Computed values

Calculations on a B atom (in BCl2; bonded to 2 Cl, and to C of the surface) of reacted BCl3 (split into BCl2 (on C and Si) and Cl (on Si)) on non-passivated (11$\bar{2}$0) surface of 4H-SiC (surface coverage 0.93 nm⁻²) with r2SCAN+rVV10 (remark: other products may be lower) yield a minimum B–Cl bond length of 1.75 angstrom, a max. B-Cl bond distance of 1.84 angstrom, a distance from adsorbate B to the bonded surface C atom of 1.52 angstrom and a height above the topmost non-hydrogen atom of the adsorbate-free surface of 1.2 angstrom.